Simulation summary

trigonal Co1 O6 Ru1 Sr1(11-22) slab (space group P312), terminated by a half layer of O, with O, a half layer of O and SrCoRu beneath by r²SCAN+U -> surface energy σ 0.7 J m-2
orthorhombic Hf1 La2 O5(001) slab (space group Pnma), O-terminated, with La beneath by r²SCAN -> surface energy σ 1.2 J m-2
monoclinic Ca3 Ga2 P4(100) slab (space group C2/c), terminated by a half layer of Ca, with P beneath by r²SCAN -> surface energy σ 0.7 J m-2
orthorhombic Bi1 Ir1 O8 Sc2(010) slab (space group Cmmm), terminated by 2 O, with BiSc2IrO4 beneath by r²SCAN -> surface energy σ 0.7 J m-2
hexagonal Li2 Pt1(11-20) slab (space group P6/mmm), terminated by a half layer of Li2 Pt1, with Li2 Pt1 beneath by r²SCAN -> surface energy σ 0.9 J m-2
tetragonal Cu2 Gd1 Si2(001) slab (space group I4/mmm), terminated by a half layer of Gd, with Si beneath by r²SCAN -> surface energy σ 1.9 J m-2
Ti5Si3 (space group P63/mcm), (10-11) surface, ending in half a plane of Ti over Si by r²SCAN -> surface energy σ 2.4 J m-2
orthorhombic Ba1 N2 V1(010) slab (space group Cmce), Ba-terminated, with N beneath by r²SCAN -> surface energy σ 0.5 J m-2
rhombohedral Nb3 O6 Ti1(11-20) slab (space group R-3), O-terminated, with O (out of NbO2), NbO (out of NbO2) and NbO beneath by r²SCAN+U -> surface energy σ 1.2 J m-2
CrB-type HfAl(010) slab, Al-terminated, with Hf beneath by r²SCAN -> surface energy σ 1.9 J m-2
orthorhombic Ca1 Mg2 Pt1(011) slab (space group Pnma), CaMg-terminated, with Pt beneath by r²SCAN -> surface energy σ 0.8 J m-2
tetragonal Sn10 Y11(101) slab (space group I4/mmm), terminated by 2 Sn, with Y beneath by r²SCAN -> surface energy σ 0.9 J m-2